DFT results

CdCuAgGeSe4 [I-4, no. 82], calculated at 300 K; r2SCAN+rVV10; phonon thermal conductivity (κ_ph) 1.1 W/(m K); κ_lat without phonon-isotope scattering 1.1 W/(m K); lattice thermal conductivity κ_L for 100 nm grains 0.79 W/(m K); lattice contribution to the thermal diffusivity 0.65 mm²/s; C_V/V 1.63 MJ/(m³ K); mode-heat-capacity-weighted average anharmonic linewidth as a percentage of frequency 4.8
LaAl4 [I4/mmm]; r2SCAN; energy below which phonons contribute half of the electrical resistivity at 77 K 11 meV